Simulation summary

At the rev-vdW-DF2 level, the band of the torsion of NH2 bonded to Ga (mixed with the Ga-N stretch of NH2 bonded to Ga; the 2nd highest in wavenumber of 4 such; one mode per cell) on GaN(0001) with three NH2 and one NH3 per four surface Ga atoms (one adsorbate on each) (1.0 nm² cell) (remark: the slab has an unscreened polarization field) shows a harmonic wavenumber of 517 cm-1.
At the r2SCAN+rVV10 level, the band of the Hf-N stretch of N bonded to two C and Hf (mixed with the rock of CH3 bonded to N; symmetric N-C stretch of CH3 bonded to N; 2 modes per cell) at the reacting site after the step B-O-H* + Hf(NMe2)4 → B-O-Hf(NMe2)3* + HNMe2 (earlier: BCl3 binds at O-H and loses Cl as HCl, then H2O replaces the grafted group's Cl with OH, releasing HCl (twice)) on (101)-oriented alpha-cristobalite SiO2 with 4.9 Q3 Si-OH surface sites per nm² (1.6 nm² cell) (remark: such values missed their lab check in r2SCAN+rVV10; the product may have lower forms) shows a harmonic wavenumber (intensity-weighted mean) of 537 cm-1 and a harmonic wavenumber with D in place of H of 473 cm-1.
According to PBEsol at r2SCAN's lattice, a pair made of a N dopant on an As site and a S dopant on an As site (N_As–S_As) in ZB AsGa (charge +1, Cs symmetry, local vibrational mode: the 3rd highest of 3) (remark: the cell may be too small) has a harmonic wavenumber (64-site cell, one k-point) of 420 cm-1.
At the DFT (PBEsol) level, the band of the bend of SiH bonded to three Si (the lower in wavenumber of 2 such; one mode per cell) at the reacting site after the step BH3(g) → BH2* + H* (at neighbouring atoms of two dimers in one row (bare Si and bare Si)) on Si(001)-(2×1):H surface (termination intact outside the sites involved) (2.4 nm² cell) (remark: the product may have lower forms) shows a harmonic wavenumber of 572 cm-1.
At the DFT (PBEsol) level, the band of the O-H stretch of hydrogen-bonded OH bonded to two Hf (the lower in wavenumber of 2 such; one mode per cell) at the reacting site after the step O-H* + (O)2HfCl2* → (O)3HfCl* + HCl (earlier: HfCl4 binds at O-H and loses Cl as HCl, then the grafted group loses Cl as HCl to another O-H; one surface proton had also moved) on hydroxylated monoclinic HfO2(001), with 7.6 bridging OH per nm² (1.1 nm² cell) (remark: such values missed their lab check in r2SCAN+rVV10; the product may have lower forms) shows a harmonic wavenumber of 2546 cm-1.
At the DFT (r2SCAN) level, a pair made of a B dopant on an Al site and a Zr dopant on an Al site (B_Al–Zr_Al) in wurtzite AlN (charge +1, C1 symmetry, local vibrational mode: the 2nd highest of 3 found about its light atoms, mostly of atoms other than the defect's B, in a phonon gap) (remark: its lab check passed, but had no case like this; the structure may be metastable in r2SCAN; the defect has a further local mode, which wasn't calculated) shows a harmonic wavenumber of 602 cm-1 and a harmonic wavenumber (¹⁰B in place of ¹¹B at the defect's B) of 603 cm-1.
At the PBEsol at r2SCAN's lattice level, a pair made of a La vacancy and H at an interstitial site (V_La–H_i) in hexagonal La2O3 (P-3m1) (charge -2, C1 but nearly Cs symmetry, local vibrational mode: the 3rd highest of 3, a bend or wag of H across its bond to O) (remark: its lab check passed, but had no case like this; may lie within the host's longitudinal optical band) shows a harmonic wavenumber of 533 cm-1.
According to DFT (PBEsol), the band of the Hf-O stretch of OH bonded to Hf and Zr (mixed with the bend of OH bonded to Hf and Zr; Hf-O stretch of O bonded to Hf and two Zr; one mode per cell) at the reacting site after the step O-H* + HfCl4 → O-HfCl3* + HCl on hydroxylated monoclinic ZrO2(-111) (bridging OH density 4.5 nm⁻²) (1.3 nm² cell) (remark: such values missed their lab check in r2SCAN+rVV10; the product may have lower forms; less sure, as it couples to atoms that were held) has a harmonic wavenumber of 581 cm-1.
At the rev-vdW-DF2 level, the band of the symmetric N-C stretch of CH3 bonded to N (4 modes per cell) at the reacting site after the step Hf(NMe2)4 → Hf(NMe2)3* + NMe2* on Ru(0001), with a quarter layer of O in hcp hollows (2×2) (1.0 nm² cell) (remark: such values missed their lab check in r2SCAN+rVV10; the product may have lower forms) shows a harmonic wavenumber (intensity-weighted mean) of 948 cm-1.
According to rev-vdW-DF2, the band of the symmetric C-H stretch of CH3 bonded to N (one mode per cell) at the reacting site after the step NMe2* → MeN=CH2* + H* (earlier: NMe2 is adsorbed alone) on clean Mo(110) (1.1 nm² cell) (remark: such values missed their lab check in r2SCAN+rVV10; the product may have lower forms) has a harmonic wavenumber of 2894 cm-1.
At the DFT (r2SCAN) level, an Al dopant on an Y site (Al_Y) in cubic O3Y2 (Ia-3) (charge -1, C1 but nearly C2 symmetry, further mode above the host's phonon bands: the only one, largest on an O with 3 Y as neighbours) shows a harmonic wavenumber of 648 cm-1.
According to r2SCAN+rVV10, the band of the bend of OH bonded to Al and Zn (mixed with the bend of OH bonded to two Zn; the higher in wavenumber of 2 such; one mode per cell) at the reacting site after the step O-AlCl2* + H2O → O-AlCl(OH)* + HCl (earlier: AlCl3 monomer binds at O-H and loses Cl as HCl) on a-InGaZnO4 surface at a coverage of 6.9 OH/nm² (1.2 nm² cell) (remark: such values missed their lab check in r2SCAN+rVV10; one small patch, and a learned potential made the glass; noisy force constants; the product may have lower forms) has a harmonic wavenumber of 750 cm-1 and a harmonic wavenumber with D in place of H of 557 cm-1.
At the HSE06 at r2SCAN's lattice level, interstitial C (C_i) in cubic diamond (C) (charge -2, Cs symmetry, local vibrational mode: the 3rd highest of 3 found about its light atoms) (remark: the structure may be metastable in r2SCAN) shows a harmonic wavenumber of 1486 cm-1.
According to DFT (r2SCAN), a pair made of a N dopant on a P site and a Zn dopant on a Ga site (N_P–Zn_Ga) in zinc-blende GaP (charge -1, C3v symmetry, local vibrational mode: the highest of 2, 2-fold degenerate) has a harmonic wavenumber of 522 cm-1, a harmonic wavenumber (64-site cell, one k-point) of 523 cm-1 and a harmonic wavenumber (¹⁵N in place of ¹⁴N at the defect's N) of 506 cm-1.
At the RPBE level, a pair made of a substitutional S dopant and O at an interstitial site (S_Ge–O_i) in α-Ge (at the measured lattice, charge +2, Cs symmetry, local vibrational mode: the 2nd highest of 3) shows a harmonic wavenumber (64-site cell, one k-point) of 435 cm-1.
At the r2SCAN+rVV10 level, a gain peak (mostly the antisymmetric C-H stretch of CH3 bonded to Si) in the infrared difference spectrum (after less before, reacting groups only, field normal to the surface, 20 cm-1 line width) of the step SiH3CH3(g) → SiH2CH3* + H* (at the two atoms of one dimer (bare Si and bare Si)) on clean Si0.25Ge0.75(001)-2×1 (2.5 nm² cell) (remark: the product may have lower forms) shows a harmonic wavenumber of 3098 cm-1.
According to DFT (PBEsol), the band of the Al-F stretch of F bonded to Al (one mode per cell) at the reacting site after the step MoF6 → MoF5* + F* on bare (0001) surface of α-Al2O3 (1.4 nm² cell) (remark: such values missed their lab check in r2SCAN+rVV10; the product may have lower forms) has a harmonic wavenumber of 812 cm-1.
According to DFT (r2SCAN), a pair made of antisite C on the Si sublattice and a Ga dopant on a Si site (C_Si–Ga_Si) in 4H-CSi (4H polytype, charge -1, Cs symmetry, local vibrational mode: the 4th highest of 4, mainly a stretch of C-C, in a phonon gap) (remark: its lab check passed, but had no case like this) has a harmonic wavenumber of 668 cm-1, a harmonic wavenumber (¹³C in place of ¹²C at the defect's C) of 666 cm-1 and a harmonic wavenumber (¹³C in place of ¹²C at a C 1.69 Å from the defect's C) of 656 cm-1.